First-principles data

Q: What does LDA against the same mixture relaxed again give for FeB$_{2}$ (Pmmn, #59) (compare: mixture)?
A: The LDA decomposition energy (compound minus competing-phase mixture) is -48 meV per atom.